rev-vdW-DF2 predicts that Al(acac) adsorbed on Ru(10-11) (acac: acetylacetonate) has a shortest bond from adsorbate Al to surface Ru of 2.42 Å, a shortest bond from adsorbate C to surface Ru of 2.12 Å, a shortest bond from adsorbate O to surface Ru of 2.25 Å, a longest C-C bond length within the adsorbate of 1.51 Å, a Al-O bond length within the adsorbate of 1.80 Å and a longest C-O bond length within the adsorbate of 1.41 Å.